Calculated properties

Compound	Symmetry	Case	Theory	Result
Hf3NH3	R3m	-	r²SCAN	net spin moment 0.0 μB per atom
Ge31Si	P3m1, trigonal	-	r²SCAN	shear modulus 56 GPa; E-modulus 133 GPa
La4Si2O7S3	I41/amd, tetragonal	-	HSE	computed Eg (direct) 3.74 eV
Re2SeS3	Imm2	-	vdW-DF-cx	volumetric mass density 8.48 g/cc; formation energy with respect to competing phases 26 meV per atom
ordered Ga0.2Al0.8As	I-4, tetragonal	-	r2SCAN+rVV10	volumetric mass density 4.04 g/cc; formation energy with respect to competing phases 2 meV per atom; cohesion energy 3.90 eV per atom
NiMn(BO3)2	R-3	start: r²SCAN	DFT (r2SCAN)	r2SCAN mean-field band gap underlying one-shot GW 1.77 eV
CdYLa6	P-6, hexagonal	-	r²SCAN	net spin moment 0.0 μB per atom
Ag2Li4Te3 (0001) surface	P-3m1, trigonal	-	r2SCAN+D4	specific surface energy 0.3 J m⁻²
Li5Si3	R-3m, rhombohedral	-	r²SCAN	shear modulus 23 GPa; E-modulus 55 GPa
WTaB2	I-4m2, tetragonal	-	r²SCAN	300 K resistivity of 8-nm-wide square nanowires calculated with the r²SCAN functional 28.2 uOhm cm
UBiBaKO7	P21/m, monoclinic	-	HSE	computed Eg (direct) 3.21 eV; volumetric mass density 6.79 g/cc; formation energy with respect to competing phases 53 meV per atom
MgCdS2	I-42d	-	HSE	computed Eg (direct) 3.22 eV; computed band gap including spin-orbit coupling 3.20 eV; volumetric mass density 3.48 g/cc; formation energy with respect to competing phases 12 meV per atom